Computed values

crystal; symmetry; case; method; remark; result
CaSc4Ni5; P4/mmm; (110) surface, 9.0 Å film; r2SCAN meta-GGA; -; E_vac − EF 3.33 eV
CaMg2PBi; P3m1; -; DFT (PBEsol); doubtful; effective mass of electrons 0.36 m_0